W4S3Se5 (P3m1), P3m1 order with 25% unlike pairs by r2SCAN (remark: doubtful: it includes the strain energy of another functional's geometry) -> energy relative to the P3m1 ordering with 30% unlike pairs 2.767 meV atom⁻¹